Computed values

According to r2SCAN, H_i in Ni2Pt3 (P-1) has a binding energy of one added H atom of -0.30 eV, a volume that one added H atom takes up of 2.3 Å³, a change of the cell's net moment with one H atom added of -0.66 μB and a net moment lost on adding one H atom of 0.66 μB.

At the r2SCAN level, H_i in Hf2CN (R-3m) shows a binding energy of one added H atom of -1.59 eV, a volume that one added H atom takes up of 2.9 Å³ and a change of the cell's net moment with one H atom added of 0.00 μB.

According to r2SCAN, interstitial H in Zr5O2N5 (C2/m) has a binding energy of one added H atom of -0.57 eV, a volume that one added H atom takes up of 2.2 Å³ and a change of the cell's net moment with one H atom added of 0.00 μB.

According to r2SCAN, H_i in V5SiC2 (I4/mcm) has a binding energy of one added H atom of 0.29 eV, a volume that one added H atom takes up of 1.5 Å³ and a change of the cell's net moment with one H atom added of 0.00 μB.